Relaxed structures from a DFT study of interstitial O near the interface of SiO2 on the polar faces of GaN

They can include metastable forms and reference structures, such as a clean host or a free molecule. Learned potentials proposed many of the starting structures, and made any amorphous part.

A periodic cell (Ga79H6N75O74Si33), relaxed in r2SCAN:
267
Lattice="11.4786 0 0 -0.4415 11.4701 0 0.483 -0.349 25.1699" pbc="T T T"
N 2.3 8.86 0.435
N 8.455 7.215 0.512
N 4.589 11.124 0.604
N 9.377 4.194 0.698
N 6.246 4.892 0.744
N 3.219 5.744 0.714
N 0.114 6.491 0.713
N 5.407 8.021 0.686
N 1.885 0.472 0.845
N 1.006 3.478 0.846
N 10.706 9.573 0.825
N 7.716 10.364 0.843
N 10.31 1.198 0.906
N 7.192 1.935 0.896
N 4.105 2.732 0.965
Ga 4.068 9.357 1.218
Ga 8.01 5.443 1.267
Ga 1.876 7.072 1.264
Ga 10.25 7.745 1.254
Ga 7.193 8.559 1.327
Ga 1.025 10.1 1.317
Ga 6.753 0.123 1.387
Ga 3.713 0.892 1.352
Ga 8.972 2.442 1.435
Ga 2.758 4.006 1.435
Ga 11.118 4.749 1.359
Ga 4.993 6.212 1.372
Ga 0.56 1.713 1.501
Ga 5.875 3.196 1.524
Ga 9.45 10.898 1.493
N 1.892 7.051 3.248
N 10.245 7.78 3.242
N 4.084 9.323 3.219
N 6.745 0.125 3.346
N 3.672 0.895 3.332
N 11.141 4.728 3.316
N 8.053 5.501 3.255
N 4.979 6.262 3.313
N 7.182 8.542 3.28
N 1.015 10.075 3.28
N 0.577 1.682 3.42
N 8.944 2.442 3.386
N 5.862 3.197 3.437
N 2.76 3.983 3.367
N 9.41 10.849 3.416
Ga 3.209 5.774 3.949
Ga 0.114 6.526 3.903
Ga 8.5 7.266 3.935
Ga 5.405 8.055 3.924
Ga 2.342 8.819 3.931
Ga 10.735 9.544 3.946
Ga 1.906 0.38 3.968
Ga 10.281 1.173 4.021
Ga 7.184 1.905 4.01
Ga 4.077 2.685 4.001
Ga 0.994 3.479 3.997
Ga 9.37 4.245 3.96
Ga 6.309 5.003 3.98
Ga 7.628 10.32 3.973
Ga 4.537 11.084 3.961
N 1.888 0.377 5.923
N 7.167 1.913 5.946
N 0.994 3.46 5.927
N 9.367 4.243 5.91
N 6.298 5.004 5.927
N 3.222 5.757 5.897
N 0.121 6.519 5.876
N 8.498 7.276 5.897
N 5.415 8.051 5.897
N 2.344 8.824 5.895
N 10.739 9.552 5.899
N 7.627 10.321 5.929
N 4.538 11.088 5.926
N 10.277 1.159 5.965
N 4.072 2.692 5.951
Ga 8.934 2.45 6.535
Ga 11.143 4.727 6.531
Ga 1.901 7.032 6.507
Ga 10.264 7.785 6.535
Ga 9.408 10.816 6.546
Ga 6.746 0.126 6.572
Ga 3.647 0.893 6.556
Ga 0.582 1.67 6.561
Ga 5.852 3.217 6.556
Ga 2.746 3.987 6.565
Ga 8.05 5.507 6.586
Ga 4.975 6.272 6.572
Ga 7.179 8.543 6.57
Ga 4.104 9.312 6.581
Ga 1.006 10.073 6.575
N 1.926 7.03 8.435
N 6.753 0.131 8.532
N 3.642 0.901 8.51
N 0.591 1.655 8.512
N 8.919 2.447 8.46
N 5.846 3.228 8.502
N 2.718 3.989 8.509
N 11.138 4.699 8.474
N 8.034 5.501 8.548
N 4.98 6.271 8.537
N 10.256 7.779 8.489
N 7.186 8.545 8.536
N 9.427 10.798 8.497
N 4.116 9.317 8.561
N 1.004 10.074 8.553
Ga 10.258 1.163 9.026
Ga 0.156 6.503 9.001
Ga 7.165 1.943 9.124
Ga 4.059 2.718 9.089
Ga 9.369 4.21 9.13
Ga 2.325 8.78 9.149
Ga 4.531 11.134 9.149
Ga 1.906 0.39 9.193
Ga 0.969 3.437 9.189
Ga 6.267 4.991 9.225
Ga 3.209 5.754 9.185
Ga 8.503 7.273 9.198
Ga 5.447 8.025 9.215
Ga 10.732 9.522 9.207
Ga 7.665 10.328 9.161
N 10.158 1.171 10.9
N 0.222 6.491 10.867
N 4.049 2.763 10.967
N 7.117 1.951 11.072
N 9.351 4.199 11.072
N 3.227 5.724 11.107
N 2.366 8.748 11.098
N 7.731 10.34 11.109
N 4.533 11.147 11.136
N 1.623 0.21 11.179
N 0.893 3.385 11.207
N 6.238 4.997 11.24
N 8.49 7.254 11.176
N 5.466 8.052 11.237
N 10.729 9.419 11.253
Ga 4.103 9.338 11.504
Ga 11.11 4.81 11.602
Ga 6.83 0.141 11.687
Ga 8.896 2.414 11.673
Ga 5.782 3.193 11.698
Ga 10.327 7.545 11.671
Ga 9.522 10.883 11.678
Ga 0.342 1.566 11.764
Ga 2.721 3.94 11.803
Ga 8.03 5.453 11.783
Ga 1.896 6.946 11.794
Ga 7.257 8.602 11.893
Ga 1.024 9.892 11.93
Ga 4.035 1.14 11.966
Ga 4.902 6.267 11.961
O 2.273 0.899 12.385
O 10.633 6.022 13.057
O 10.92 0.325 13.191
O 5.047 2.15 13.256
H 2.725 3.922 13.328
H 1.688 6.893 13.304
O 6.643 -0.156 13.434
O 8.929 2.022 13.449
O 8.19 5.308 13.577
O 7.41 8.95 13.683
O 1.448 9.692 13.669
O 4.818 6.366 13.79
Si 9.802 0.946 14.268
Si 9.614 5.581 14.26
Si 7.065 10.365 14.406
O 8.476 11.144 14.771
Si 5.026 2.482 14.87
O 6.107 3.693 14.946
O 3.214 8.098 14.916
Si 2.393 9.494 14.943
O 10.158 4.265 15.001
O 3.533 10.671 14.953
Si 3.958 6.676 15.124
O 3.556 2.946 15.346
O 2.824 5.506 15.322
O 9.649 6.846 15.275
O 10.586 1.691 15.473
O 1.008 3.499 15.699
O 6.085 10.239 15.705
O 5.458 1.212 15.756
Si 2.515 4.042 15.936
Si 10.917 3.208 15.955
Si 4.73 11.093 15.976
O 7.412 5.871 16.071
Si 6.83 4.348 16.232
O 1.557 9.565 16.313
O 4.815 6.772 16.541
Si 8.562 6.979 16.454
O 7.954 3.313 16.741
O 8.218 8.556 16.656
O 10.522 9.91 16.866
O 5.682 4.458 17.375
O 10.397 3.347 17.503
O 2.662 4.142 17.521
Si 0.514 9.611 17.517
Si 9.042 9.686 17.495
O 4.232 10.821 17.49
O 8.128 11.009 17.689
Si 5.301 5.959 17.883
O 9.158 6.515 17.886
Si 8.867 3.222 18.086
O 0.526 8.187 18.312
O 0.94 10.811 18.54
O 6.635 6.473 18.705
O 8.597 1.844 18.87
Si 2.772 4.894 18.928
O 4.085 5.854 18.937
Si 4.887 -0.157 19.02
Si 8.024 0.34 19.008
O 9.388 9.221 19.017
O 6.432 0.295 19.141
O 8.405 4.401 19.109
Si 8.171 6.01 19.075
O 1.478 5.824 19.204
O 4.004 1.183 19.273
Si 1.006 7.321 19.599
O 2.927 3.682 19.966
O 4.039 10.071 20.008
Si 1.212 -0.114 20.065
O 2.283 8.074 20.241
O 1.658 1.428 20.28
Si 3.141 2.121 20.287
Si 9.448 10.126 20.368
O 8.156 11.091 20.352
O 8.621 6.658 20.474
O 10.708 11.131 20.479
O 11.256 7.149 20.663
Si 2.884 9.402 20.946
O 1.697 10.494 21.067
Si 9.798 7.389 21.314
O 9.515 8.977 21.489
O 3.972 2.201 21.668
O 5.355 0.04 22.33
O 3.256 8.948 22.47
Si 4.838 1.478 22.804
O 9.682 6.769 22.834
O 5.737 8.961 23.404
O 4.924 4.473 23.502
O 11.066 4.589 23.536
O 1.133 7.648 23.498
O 6.052 2.239 23.575
O 9.778 2.23 23.614
O 8.367 4.42 23.626
O 2.329 5.043 23.556
O 1.121 1.192 23.725
O 6.98 6.566 23.652
O 7.789 -0.242 23.801
O 4.279 6.913 23.796
O 8.322 8.641 23.826
Si 2.295 8.706 23.776
Ga 5.601 10.701 23.779
O 9.913 10.656 23.826
O 3.7 1.034 23.944
Ga 0.764 5.901 23.921
Si 8.534 7.056 23.941
O 1.638 10.201 23.873
Si 9.793 3.77 24.042
Ga 6.608 4.007 23.964
Ga 10.857 0.897 24.102
Si 3.779 5.384 24.086
Si 5.739 7.561 24.084
Si 8.446 10.174 24.242
Si 2.311 0.281 24.254
H 7.644 1.552 25.04
H 1.498 3.074 24.992
H 11.134 9.345 24.978
H 4.667 2.405 25.12

A periodic cell (Ga79H6N75O74Si33), relaxed in r2SCAN:
267
Lattice="11.4786 0 0 -0.4415 11.4701 0 0.483 -0.349 25.1699" pbc="T T T"
N 2.308 8.861 0.431
N 8.464 7.215 0.51
N 4.602 11.13 0.601
N 9.389 4.195 0.698
N 6.257 4.895 0.741
N 3.23 5.747 0.715
N 0.123 6.492 0.717
N 5.417 8.027 0.684
N 1.896 0.476 0.845
N 1.018 3.482 0.847
N 10.717 9.577 0.824
N 7.729 10.371 0.844
N 10.322 1.201 0.904
N 7.207 1.939 0.894
N 4.122 2.737 0.964
Ga 4.079 9.363 1.213
Ga 3.727 0.897 1.348
Ga 8.023 5.445 1.268
Ga 1.887 7.076 1.262
Ga 10.26 7.749 1.254
Ga 7.206 8.563 1.325
Ga 1.037 10.103 1.316
Ga 6.766 0.128 1.386
Ga 8.987 2.444 1.437
Ga 2.772 4.009 1.433
Ga 11.13 4.751 1.363
Ga 5.007 6.217 1.368
Ga 0.572 1.717 1.499
Ga 5.892 3.2 1.523
Ga 9.463 10.902 1.494
N 1.91 7.058 3.244
N 10.263 7.788 3.244
N 4.105 9.329 3.214
N 6.769 0.133 3.346
N 3.692 0.901 3.328
N 11.158 4.733 3.321
N 8.075 5.505 3.257
N 5.002 6.267 3.309
N 7.205 8.548 3.278
N 1.033 10.082 3.278
N 0.595 1.689 3.419
N 8.967 2.448 3.389
N 5.887 3.201 3.436
N 2.78 3.989 3.366
N 9.432 10.857 3.417
Ga 3.231 5.784 3.941
Ga 0.133 6.534 3.901
Ga 8.52 7.27 3.938
Ga 5.428 8.06 3.918
Ga 2.362 8.827 3.924
Ga 10.754 9.552 3.948
Ga 1.925 0.388 3.962
Ga 10.302 1.18 4.028
Ga 7.21 1.911 4.014
Ga 4.101 2.691 3.994
Ga 1.013 3.485 3.997
Ga 9.388 4.248 3.969
Ga 6.332 5.008 3.98
Ga 7.652 10.325 3.974
Ga 4.56 11.089 3.954
N 1.914 0.389 5.916
N 4.106 2.702 5.941
N 1.018 3.469 5.929
N 9.39 4.244 5.923
N 6.329 5.008 5.929
N 3.251 5.774 5.886
N 0.146 6.531 5.873
N 8.526 7.279 5.904
N 5.449 8.056 5.891
N 2.372 8.834 5.885
N 10.764 9.565 5.903
N 7.661 10.328 5.932
N 4.571 11.094 5.917
N 10.307 1.168 5.974
N 7.204 1.921 5.953
Ga 3.677 0.901 6.538
Ga 2.779 4.003 6.54
Ga 11.167 4.742 6.528
Ga 1.927 7.045 6.499
Ga 10.291 7.797 6.537
Ga 6.78 0.134 6.568
Ga 0.613 1.678 6.572
Ga 8.969 2.451 6.562
Ga 5.886 3.221 6.556
Ga 8.077 5.511 6.601
Ga 5.008 6.278 6.567
Ga 7.21 8.551 6.572
Ga 4.135 9.315 6.564
Ga 1.037 10.084 6.566
Ga 9.438 10.83 6.56
N 1.953 7.047 8.429
N 6.798 0.139 8.525
N 3.682 0.908 8.48
N 0.632 1.673 8.53
N 8.965 2.44 8.5
N 5.886 3.227 8.505
N 2.761 4.018 8.474
N 11.163 4.727 8.47
N 5.022 6.274 8.531
N 10.287 7.802 8.493
N 7.226 8.555 8.542
N 4.157 9.313 8.537
N 1.044 10.087 8.539
N 9.461 10.82 8.519
N 8.065 5.504 8.571
Ga 4.085 2.731 9.049
Ga 0.184 6.528 9.005
Ga 10.313 1.168 9.081
Ga 7.198 1.943 9.148
Ga 9.408 4.215 9.148
Ga 2.366 8.796 9.135
Ga 4.573 11.133 9.107
Ga 1.952 0.393 9.202
Ga 1.018 3.482 9.154
Ga 6.292 4.985 9.246
Ga 3.246 5.777 9.166
Ga 8.541 7.282 9.208
Ga 5.486 8.025 9.207
Ga 10.777 9.545 9.205
Ga 7.696 10.338 9.174
N 4.029 2.766 10.932
N 0.246 6.539 10.873
N 10.313 1.169 10.99
N 7.167 1.946 11.103
N 0.965 3.491 11.14
N 9.397 4.188 11.095
N 3.262 5.781 11.086
N 2.409 8.801 11.086
N 7.758 10.359 11.132
N 4.569 11.155 11.076
N 1.995 0.4 11.205
N 8.54 7.267 11.19
N 5.51 8.048 11.232
N 6.243 4.957 11.264
N 10.818 9.498 11.251
Ga 4.164 9.352 11.475
Ga 11.146 4.854 11.61
Ga 6.812 0.151 11.714
Ga 3.781 1.047 11.709
Ga 0.571 1.67 11.668
Ga 8.966 2.399 11.715
Ga 5.752 3.116 11.73
Ga 10.379 7.604 11.688
Ga 9.546 10.885 11.666
Ga 2.766 4.018 11.769
Ga 8.048 5.44 11.776
Ga 1.927 7.006 11.782
Ga 7.288 8.603 11.899
Ga 1.137 10.054 11.885
Ga 4.931 6.27 11.971
O 10.65 6.032 13.079
O 4.889 2.028 13.196
H 2.756 3.93 13.293
H 1.712 6.899 13.285
O 6.086 11.172 13.417
O 10.756 0.086 13.525
O 0.31 1.155 13.453
O 8.838 1.926 13.473
O 8.195 5.278 13.566
O 1.384 9.694 13.637
O 7.393 8.884 13.706
O 4.732 6.372 13.795
Si 9.612 5.562 14.259
Si 6.936 10.262 14.433
Si 9.586 0.921 14.461
Si 4.925 2.394 14.805
O 6.02 3.61 14.891
Si 2.289 9.466 14.936
O 3.426 10.638 14.949
O 8.27 11.111 14.9
O 10.136 4.231 14.986
O 3.076 8.05 14.953
Si 3.849 6.637 15.128
O 3.468 2.871 15.321
O 2.742 5.431 15.314
O 9.595 6.808 15.295
O 5.396 1.147 15.714
O 10.328 1.671 15.67
O 5.931 10.115 15.705
O 0.927 3.396 15.75
Si 2.438 3.963 15.938
Si 10.824 3.189 16.011
O 7.315 5.831 16.022
Si 4.623 11.042 15.97
Si 6.733 4.302 16.176
O 1.427 9.569 16.285
Si 8.468 6.925 16.439
O 4.704 6.739 16.544
O 7.871 3.296 16.721
O 8.123 8.503 16.651
O 10.409 9.894 16.869
O 5.586 4.421 17.32
O 10.3 3.418 17.547
O 2.615 4.071 17.52
Si 0.409 9.604 17.508
Si 8.931 9.643 17.493
O 4.128 10.809 17.488
O 7.999 10.952 17.691
Si 5.208 5.909 17.867
O 9.05 6.451 17.873
Si 8.762 3.211 18.085
O 0.447 8.177 18.298
O 0.845 10.802 18.531
O 6.536 6.433 18.69
O 8.517 1.809 18.836
Si 2.685 4.844 18.919
O 4.011 5.784 18.941
Si 4.792 -0.164 19.013
Si 7.927 0.314 19.001
O 9.287 9.184 19.013
O 6.335 0.29 19.141
O 8.264 4.359 19.126
O 1.394 5.795 19.148
Si 8.066 5.971 19.075
O 3.909 1.175 19.262
Si 0.937 7.291 19.567
O 2.795 3.65 19.985
O 3.945 10.065 20.001
Si 1.124 -0.158 20.071
O 2.231 8.016 20.211
O 1.595 1.369 20.335
Si 3.061 2.095 20.304
O 8.064 11.067 20.345
Si 9.355 10.1 20.358
O 8.545 6.629 20.462
O 10.612 11.109 20.466
O 11.188 7.126 20.634
Si 2.807 9.352 20.923
O 1.581 10.401 21.053
Si 9.731 7.364 21.29
O 9.438 8.95 21.476
O 3.944 2.19 21.655
O 5.344 0.041 22.325
O 3.223 8.911 22.438
Si 4.83 1.484 22.791
O 9.65 6.753 22.815
O 5.721 8.967 23.401
O 4.925 4.476 23.501
O 11.066 4.597 23.534
O 1.112 7.656 23.513
O 6.052 2.244 23.551
O 9.787 2.231 23.615
O 8.37 4.416 23.629
O 2.332 5.05 23.559
O 1.127 1.192 23.726
O 6.974 6.566 23.652
O 7.796 -0.243 23.796
O 4.278 6.917 23.798
O 8.315 8.639 23.836
Si 2.291 8.702 23.77
Ga 5.606 10.71 23.771
O 9.919 10.653 23.82
O 3.704 1.05 23.947
Ga 0.765 5.903 23.925
Si 8.528 7.053 23.941
O 1.663 10.208 23.867
Si 9.799 3.771 24.042
Ga 6.61 4.007 23.959
Ga 10.863 0.895 24.1
Si 3.782 5.388 24.087
Si 5.738 7.567 24.082
Si 8.452 10.174 24.242
Si 2.321 0.287 24.255
H 7.664 1.557 25.037
H 1.51 3.08 24.993
H 11.143 9.347 24.977
H 4.684 2.411 25.118

A periodic cell (Ga79H6N75O74Si33, charge +2), relaxed in r2SCAN:
267
Lattice="11.4786 0 0 -0.4415 11.4701 0 0.483 -0.349 25.1699" pbc="T T T"
N 2.298 8.86 0.432
N 8.452 7.216 0.513
N 4.587 11.125 0.606
N 9.374 4.196 0.703
N 6.244 4.896 0.746
N 3.219 5.746 0.716
N 0.112 6.493 0.708
N 5.404 8.022 0.684
N 1.883 0.472 0.846
N 1.004 3.48 0.849
N 10.703 9.572 0.825
N 7.713 10.365 0.847
N 10.309 1.199 0.907
N 7.189 1.937 0.898
N 4.1 2.733 0.961
Ga 10.246 7.744 1.244
Ga 4.064 9.357 1.211
Ga 3.71 0.892 1.345
Ga 8.01 5.447 1.264
Ga 1.871 7.075 1.254
Ga 7.191 8.559 1.319
Ga 1.022 10.1 1.309
Ga 6.753 0.123 1.382
Ga 8.972 2.443 1.429
Ga 2.754 4.01 1.432
Ga 11.117 4.753 1.352
Ga 4.99 6.219 1.369
Ga 0.558 1.715 1.494
Ga 5.872 3.199 1.517
Ga 9.448 10.899 1.486
N 1.891 7.051 3.248
N 10.243 7.779 3.242
N 4.082 9.323 3.22
N 6.742 0.126 3.347
N 3.67 0.896 3.332
N 11.14 4.728 3.318
N 8.05 5.5 3.259
N 4.977 6.262 3.316
N 7.179 8.541 3.279
N 1.014 10.075 3.279
N 0.576 1.683 3.421
N 8.942 2.442 3.389
N 5.859 3.197 3.436
N 2.759 3.983 3.37
N 9.409 10.848 3.415
Ga 3.207 5.775 3.947
Ga 0.113 6.527 3.897
Ga 8.499 7.266 3.931
Ga 5.404 8.056 3.921
Ga 2.341 8.819 3.926
Ga 10.734 9.542 3.938
Ga 1.905 0.378 3.962
Ga 10.28 1.17 4.016
Ga 7.182 1.903 4.006
Ga 4.076 2.683 3.999
Ga 0.993 3.479 3.994
Ga 9.369 4.243 3.957
Ga 6.307 5.002 3.978
Ga 7.627 10.317 3.967
Ga 4.535 11.082 3.957
N 1.887 0.379 5.923
N 7.164 1.914 5.947
N 0.993 3.462 5.932
N 9.366 4.244 5.913
N 6.295 5.004 5.93
N 3.22 5.758 5.903
N 0.12 6.52 5.878
N 8.496 7.276 5.897
N 5.412 8.051 5.899
N 2.343 8.825 5.896
N 10.737 9.553 5.896
N 7.623 10.321 5.928
N 4.535 11.089 5.926
N 10.275 1.16 5.966
N 4.071 2.694 5.955
Ga 8.932 2.452 6.534
Ga 11.14 4.732 6.53
Ga 1.896 7.038 6.505
Ga 10.259 7.788 6.532
Ga 9.403 10.816 6.542
Ga 6.743 0.127 6.572
Ga 3.645 0.895 6.557
Ga 0.581 1.672 6.559
Ga 5.85 3.219 6.558
Ga 2.744 3.99 6.568
Ga 8.047 5.51 6.586
Ga 4.973 6.276 6.575
Ga 7.175 8.544 6.568
Ga 4.101 9.315 6.58
Ga 1.002 10.075 6.571
N 1.927 7.027 8.441
N 6.751 0.129 8.532
N 3.64 0.901 8.514
N 0.589 1.654 8.515
N 8.917 2.445 8.462
N 5.846 3.226 8.504
N 2.715 3.987 8.519
N 11.139 4.698 8.48
N 8.032 5.499 8.548
N 4.979 6.267 8.545
N 10.255 7.777 8.488
N 7.185 8.542 8.535
N 9.426 10.795 8.495
N 4.117 9.315 8.562
N 1.002 10.071 8.553
Ga 10.258 1.154 9.025
Ga 0.153 6.504 9.001
Ga 7.163 1.938 9.128
Ga 4.063 2.713 9.096
Ga 9.368 4.208 9.134
Ga 2.329 8.784 9.147
Ga 1.907 0.386 9.194
Ga 0.967 3.431 9.199
Ga 6.269 4.984 9.233
Ga 3.209 5.752 9.186
Ga 8.502 7.271 9.2
Ga 5.449 8.024 9.222
Ga 10.73 9.518 9.209
Ga 7.664 10.324 9.162
Ga 4.534 11.131 9.154
N 10.159 1.167 10.898
N 0.228 6.492 10.87
N 4.055 2.761 10.975
N 7.121 1.948 11.074
N 9.356 4.198 11.072
N 3.235 5.713 11.121
N 2.369 8.748 11.1
N 7.731 10.334 11.107
N 4.535 11.145 11.138
N 1.623 0.211 11.184
N 0.889 3.381 11.221
N 6.241 4.991 11.241
N 8.49 7.251 11.172
N 5.464 8.049 11.239
N 10.725 9.413 11.255
Ga 4.109 9.339 11.526
Ga 11.108 4.814 11.62
Ga 6.834 0.138 11.696
Ga 8.893 2.421 11.684
Ga 5.788 3.192 11.723
Ga 10.317 7.54 11.69
Ga 9.512 10.879 11.689
Ga 0.326 1.571 11.797
Ga 2.721 3.931 11.81
Ga 8.029 5.455 11.792
Ga 1.893 6.954 11.784
Ga 7.255 8.599 11.902
Ga 1.006 9.884 11.943
Ga 4.053 1.136 11.984
Ga 4.917 6.268 11.976
O 2.277 0.877 12.366
O 10.635 6.041 13.057
O 10.929 0.34 13.185
O 5.057 2.149 13.259
H 2.725 3.883 13.338
H 1.711 6.846 13.304
O 6.641 -0.177 13.434
O 8.93 2.014 13.447
O 8.203 5.301 13.575
O 7.416 8.938 13.684
O 1.449 9.69 13.668
O 4.84 6.359 13.792
Si 9.804 0.947 14.281
Si 9.621 5.583 14.272
Si 7.069 10.351 14.415
O 8.486 11.131 14.751
Si 5.037 2.482 14.885
O 6.117 3.692 14.943
O 3.206 8.082 14.871
Si 2.397 9.486 14.947
O 3.543 10.656 14.946
O 10.184 4.258 14.974
Si 3.963 6.669 15.121
O 3.562 2.943 15.341
O 2.826 5.493 15.279
O 9.656 6.846 15.28
O 10.588 1.691 15.476
O 1.019 3.487 15.694
O 6.089 10.231 15.709
O 5.464 1.202 15.751
Si 2.519 4.04 15.935
Si 10.927 3.21 15.959
Si 4.733 11.084 15.982
O 7.415 5.88 16.059
Si 6.836 4.356 16.233
O 1.563 9.547 16.311
O 4.802 6.774 16.538
Si 8.564 6.985 16.459
O 8.223 8.563 16.648
O 7.964 3.325 16.735
O 10.53 9.905 16.86
O 5.681 4.468 17.367
O 10.401 3.362 17.498
O 2.671 4.178 17.511
Si 0.516 9.603 17.519
Si 9.049 9.688 17.496
O 4.226 10.816 17.49
O 8.138 11.013 17.681
Si 5.304 5.967 17.887
O 9.16 6.519 17.887
Si 8.871 3.23 18.086
O 0.53 8.18 18.312
O 0.947 10.803 18.538
O 6.64 6.481 18.697
O 8.605 1.849 18.862
Si 2.778 4.91 18.931
O 4.091 5.869 18.943
Si 4.893 -0.152 19.017
Si 8.031 0.345 18.999
O 9.393 9.221 19.016
O 6.436 0.301 19.125
O 8.404 4.406 19.109
Si 8.173 6.014 19.077
O 1.483 5.831 19.22
O 4.007 1.186 19.27
Si 1.007 7.327 19.607
O 2.938 3.687 19.953
O 4.05 10.085 20.02
Si 1.209 -0.11 20.057
O 1.644 1.439 20.252
Si 3.126 2.123 20.265
O 2.278 8.089 20.253
O 8.156 11.097 20.346
Si 9.446 10.128 20.366
O 8.62 6.659 20.48
O 10.711 11.125 20.483
O 11.257 7.16 20.672
Si 2.884 9.419 20.943
O 1.708 10.523 21.071
Si 9.796 7.397 21.312
O 9.502 8.982 21.494
O 3.932 2.191 21.669
O 5.411 0.074 22.319
O 3.257 8.98 22.479
Si 4.815 1.487 22.79
O 9.689 6.776 22.84
O 5.724 8.964 23.405
O 4.924 4.469 23.502
O 11.073 4.574 23.541
O 1.14 7.638 23.49
O 9.757 2.223 23.633
O 6.019 2.267 23.568
O 8.376 4.432 23.627
O 2.325 5.026 23.565
O 1.121 1.204 23.736
O 6.976 6.557 23.654
O 7.783 -0.236 23.816
O 4.281 6.903 23.786
O 8.3 8.639 23.834
Si 2.285 8.711 23.767
Ga 5.599 10.7 23.785
O 9.911 10.652 23.834
O 3.71 0.986 23.933
Ga 0.759 5.897 23.905
Si 8.533 7.054 23.935
O 1.601 10.193 23.884
Si 9.794 3.767 24.042
Ga 6.62 4.048 23.958
Ga 10.854 0.895 24.09
Si 3.77 5.381 24.086
Si 5.737 7.559 24.077
Si 2.3 0.272 24.25
Si 8.441 10.172 24.241
H 7.655 1.552 25.041
H 1.495 3.079 24.994
H 11.132 9.346 24.978
H 4.663 2.41 25.116
